First-principles data

rock-salt zirconium carbide (space group Fm-3m), [110] axis strained by +3%, remaining dimensions unchanged | DFT (PBEsol) | intrinsic resistivity at 300 K: 18 μΩ cm; vs experimental value: unstrained ZrC (cubic, Fm-3m): resistivity = 70 μΩ cm
InAlO3 (space group R3m) | PW91 (remark: without LO-TO splitting) | highest Γ-point phonon frequency: 636 cm-1
sphalerite (zinc sulfide), +3% biaxial strain parallel to (001), zero out-of-plane strain | PET-OMat-S (machine-learned potential) | E(ε) − E(0): 16.28 meV atom⁻¹ | average in-plane stress (σxx + σyy)/2 (tensile > 0): 4.025 GPa
SrLa3 (space group Pm-3m) | r2SCAN meta-GGA | D(E) averaged from about 0.4 eV below to about 0.4 eV above EF: 1.510 states/eV per atom